Simulation summary

We ran r2SCAN+D3(BJ) on the Bi_Se defect (site 3 of 5) in ordered HfSnS1.5Se2.5 (P3m1, #156) (site fraction 1/15) and found that its a-axis length is 3.732 Å, its c-axis length is 24.68 Å, its ⟨dNN⟩ (dopant site, 3-fold coordination) is 3.021 Å and its relative change in mean atomic volume is 0.720 %. We ran r2SCAN-L on Heusler ScPd2Ga and found that its D(E) averaged from about 0.2 eV below to about 0.2 eV above EF is 0.496 states/eV per atom and its mean carrier speed at the Fermi energy is 6.180 10⁵ m/s. We ran WC on Cs2Sr4BiSbO10 (C2/m) and found that its excess enthalpy over a mechanical mixture of Immm CsSr2BiO5 and Immm CsSr2SbO5 is 0.294 meV atom⁻¹. When Br substituting for C in tetragonal YC2 (I4/mmm) (1 in 16) is calculated with HSE06, the substitutional energy is 2.56 eV. When the neutral Si_Ni defect (4-fold site) in La2RuNi3Si4 (P-4m2, #115) (30-site supercell) is calculated with BEEF-vdW, the D(E) averaged from about 0.4 eV below to about 0.4 eV above EF is 0.536 states/eV per atom. When NbW2S3Te3 (Cm, #8) is calculated with rev-vdW-DF2, the D(E) averaged from about 0.2 eV below to about 0.2 eV above EF is 0.395 states/eV per atom. We ran r2SCAN on the (11-20) facet of RuNi (P3m1, #156) (6.6 Å thick) and found that its surface formation energy is 2.91 J/m^2. We ran LDA+SOC on the (100) facet of CaGa3Al (I4mm, #107) (13.0 Å thick) and found that its D(E) averaged from about 0.2 eV below to about 0.2 eV above EF is 0.339 states/eV per atom. We ran HSE06 on the neutral V_Ge defect in FeNi2GeO6 (R3, #146) (40-atom cell, chemical potentials of the pure elements) (remark: doubtful: it includes the strain energy of another functional's geometry) and found that its formation energy E_f is 8.40 eV. We ran MACE-MPA-0 (machine-learned potential) on the (110) facet of Y3Zn2Al3 (Cmcm, #63) (8.1 Å thick) and found that its surface formation energy is 1.26 J/m^2. We ran r2SCAN on the Mn_Co defect (site 2 of 2) in Co4Pt5Ni (P4/mmm, #123) (Mn doping level: 25%) and found that its D(E) averaged from about 0.4 eV below to about 0.4 eV above EF is 0.801 states/eV per atom, its electron spin polarization in an energy window around EF is -58.49 %, its total magnetic moment per cell is 13.12 μB and its maximum local spin moment is 4.082 μB. When the neutral V_C defect (site 1 of 5) in Zr2Ta4C5Si (Pm, #6) (24-atom cell, chemical potentials of the pure elements) is calculated with PBEsol, the formation energy E_f is 0.49 eV. We ran r2SCAN on the (001) facet of Sc3Au2Ga4 (C2/m, #12) (14.6 Å thick) and found that its surface formation energy is 1.13 J/m^2. When the (110) facet of ScPt2In (P4/mmm, #123) (21.9 Å thick) is calculated with LDA (remark: doubtful: it includes the strain energy of another functional's geometry), the surface formation energy is 1.24 J/m^2. We ran LDA on the (10-10) facet of Cd2HgO3 (R-3m, #166) (3.9 Å thick) and found that its D(E) averaged from about 0.2 eV below to about 0.2 eV above EF is 0.381 states/eV per atom. When Ga substituting for Ti in CaTi2O4 (Cmcm) (1 in 12) is calculated with GAM, the substitutional energy is 2.25 eV.